Calculations on Co2PdCu3Sn2 (space group Fmmm) with HISS (remark: doubtful: it includes the strain energy of another functional's geometry) yield an energy of mixing ΔE_mix (reference states: Co3Cu3Sn2 and Pd3Cu3Sn2, both in space group Pmmm) of -19.23 meV atom⁻¹.